DFT results

With r2SCAN, we obtain for Ag1 F7 Mg2 Rb2 (space group #139) a conduction-band density-of-states effective mass of 0.82 mₑ, an electron effective density of states (Nc) at 300 K of 1.9e+19 per cm³, an energy difference between the first and second conduction bands of 2.48 eV, a m_h* of 4.1 mₑ, a m*_DOS,h of 7.4 mₑ and a valence band effective density of states N_v at 300 K of 5e+20 per cm³.

With r2SCAN+U, we obtain for Be3Mn4Ge3O12Se (space group P-43n) a conduction-band density-of-states effective mass of 0.40 mₑ, an electron effective density of states (Nc) at 300 K of 6.4e+18 per cm³, an energy separation to the next conduction band of the same spin of 1.64 eV, a m_h* of 10 mₑ, a m*_DOS,h of 13 mₑ and a valence band effective density of states N_v at 300 K of 1.1e+21 per cm³.

With r2SCAN, we obtain for Ce2 O2 Te1 (space group #139) a conduction-band density-of-states effective mass of 0.78 mₑ, an electron effective density of states (Nc) at 300 K of 1.7e+19 per cm³, an energy separation to the next conduction band of the same spin of 0.22 eV, an opposite-spin CB edge relative to the overall CB minimum of 0.56 eV, a m_h* of 3.7 mₑ and a m*_DOS,h of 2.9 mₑ.

Calculations on CsRbSrF4 (space group I4mm) with r2SCAN yield a conduction-band density-of-states effective mass of 0.52 mₑ, an electron effective density of states (Nc) at 300 K of 9.3e+18 per cm³, an energy difference between the first and second conduction bands of 1.51 eV, a m*_DOS,h of 42 mₑ, a valence band effective density of states N_v at 300 K of 6.8e+21 per cm³ and an energy offset between the first and second valence bands of 0.14 eV.

With r2SCAN+rVV10, we obtain for Cs1 O4 Se1 Tl1 (space group #82) a conduction-band density-of-states effective mass of 5.4 mₑ, an electron effective density of states (Nc) at 300 K of 3.2e+20 per cm³, an energy difference between the first and second conduction bands of 0.56 eV, a m_h* of 7.0 mₑ, a m*_DOS,h of 14 mₑ and a valence band effective density of states N_v at 300 K of 1.3e+21 per cm³.

Calculations on K2NaNpCl6 (space group P21/c) with r2SCAN+rVV10 yield a conduction-band density-of-states effective mass of 20 mₑ, an electron effective density of states (Nc) at 300 K of 2.2e+21 per cm³, an energy separation to the next conduction band of the same spin of 0.00 eV, an opposite-spin CB edge relative to the overall CB minimum of 0.77 eV, a m*_DOS,h of 18 mₑ and a valence band effective density of states N_v at 300 K of 1.9e+21 per cm³.

With r2SCAN, we obtain for Cu1 In1 Pu1 S3 (space group #63) a conduction-band density-of-states effective mass of 7.0 mₑ, an electron effective density of states (Nc) at 300 K of 4.6e+20 per cm³, an energy separation to the next conduction band of the same spin of 0.00 eV, a m_h* of 1.3 mₑ, a m*_DOS,h of 1.4 mₑ and a valence band effective density of states N_v at 300 K of 4.1e+19 per cm³.

Calculations on Co5(HPO4)2(PO4)2·4H2O (space group C2/c) with r2SCAN+U yield a conduction-band density-of-states effective mass of 17 mₑ, an electron effective density of states (Nc) at 300 K of 1.7e+21 per cm³, an energy separation to the next conduction band of the same spin of 0.00 eV, an opposite-spin CB edge relative to the overall CB minimum of 0.03 eV, a m_h* of 33 mₑ and a m*_DOS,h of 15 mₑ.

Calculations on Ca4 Sb3 (space group #55) with r2SCAN+rVV10 yield a conduction-band density-of-states effective mass of 1.6 mₑ, an electron effective density of states (Nc) at 300 K of 5.2e+19 per cm³, an energy difference between the first and second conduction bands of 0.00 eV, a m_h* of 1.1 mₑ, a m*_DOS,h of 2.6 mₑ and a valence band effective density of states N_v at 300 K of 1e+20 per cm³.

With r2SCAN, we obtain for Li2 Mg1 O8 Pd3 (space group #166) a conduction-band density-of-states effective mass of 3.7 mₑ, an electron effective density of states (Nc) at 300 K of 1.8e+20 per cm³, an energy difference between the first and second conduction bands of 0.11 eV, a m_h* of 4.1 mₑ, a m*_DOS,h of 9.0 mₑ and a valence band effective density of states N_v at 300 K of 6.8e+20 per cm³.

Calculations on Rb2ReF6 (space group P-3m1) with r2SCAN yield a conduction-band density-of-states effective mass of 21 mₑ, an electron effective density of states (Nc) at 300 K of 2.4e+21 per cm³, an energy separation to the next conduction band of the same spin of 0.00 eV, a m_h* of 31 mₑ, a m*_DOS,h of 26 mₑ and a valence band effective density of states N_v at 300 K of 3.3e+21 per cm³.

With r2SCAN, we obtain for Be1 Cd4 S5 (space group #82) a conduction-band density-of-states effective mass of 0.20 mₑ, an electron effective density of states (Nc) at 300 K of 2.2e+18 per cm³, an energy difference between the first and second conduction bands of 2.79 eV, a m_h* of 1.0 mₑ, a m*_DOS,h of 2.4 mₑ and a valence band effective density of states N_v at 300 K of 9.6e+19 per cm³.

Calculations on Cs4 Se4 U1 (space group #121) with r2SCAN+rVV10 yield a conduction-band density-of-states effective mass of 16 mₑ, an electron effective density of states (Nc) at 300 K of 1.5e+21 per cm³, an energy separation to the next conduction band of the same spin of 0.13 eV, an opposite-spin CB edge relative to the overall CB minimum of 0.92 eV, a m_h* of 50 mₑ and a m*_DOS,h of 16 mₑ.

With r2SCAN, we obtain for Na3Li2SbO5 (space group C2/m) a conduction-band density-of-states effective mass of 0.43 mₑ, an electron effective density of states (Nc) at 300 K of 7.1e+18 per cm³, an energy difference between the first and second conduction bands of 2.37 eV, a m_h* of 5.5 mₑ, a m*_DOS,h of 16 mₑ and a valence band effective density of states N_v at 300 K of 1.7e+21 per cm³.

With r2SCAN+rVV10, we obtain for Cs3RbNa2Bi2 (space group P3m1) a conduction-band density-of-states effective mass of 0.14 mₑ, an electron effective density of states (Nc) at 300 K of 1.3e+18 per cm³, an energy difference between the first and second conduction bands of 1.49 eV, a m_h* of 2.7 mₑ, a m*_DOS,h of 5.9 mₑ and a valence band effective density of states N_v at 300 K of 3.6e+20 per cm³.

Calculations on Ag1 Cl6 K1 Mg1 (space group #5) with r2SCAN+rVV10 yield a conduction-band density-of-states effective mass of 8.7 mₑ, an electron effective density of states (Nc) at 300 K of 6.4e+20 per cm³, a m_h* of 5.2 mₑ, a m*_DOS,h of 6.6 mₑ, a valence band effective density of states N_v at 300 K of 4.2e+20 per cm³ and an energy offset between the first and second valence bands of 0.34 eV.